First-principles data

Ti2CdPb (space group Pmmm)
functional: DFT-PBEsol
density of electronic states g(E) within roughly 0.2 eV on either side of the Fermi level: 0.822 states/eV per atom
mean Fermi velocity ⟨vF⟩: 3.126 10⁵ m/s

MnVO2S2 (space group Pm)
functional: DFT (r2SCAN)
density of electronic states g(E) within roughly 0.2 eV on either side of the Fermi level: 0.363 states/eV per atom
spin polarization P close to the Fermi level: 70.77 %
highest spin moment of any atom: 3.395 μB

3R-NbS2, under +0.75% shear between [0001] and [11-20]
functional: DFT (LDA)
density of electronic states g(E) within roughly 0.2 eV on either side of the Fermi level: 0.842 states/eV per atom
mean Fermi velocity ⟨vF⟩: 2.640 10⁵ m/s
energy relative to the unstrained structure: 0.036 meV atom⁻¹
shearing stress (τ): 0.090 GPa

L21 Ni2CuSn
functional: DFT (r2SCAN)
density of electronic states g(E) within roughly 0.2 eV on either side of the Fermi level: 0.513 states/eV per atom
mean Fermi velocity ⟨vF⟩: 6.546 10⁵ m/s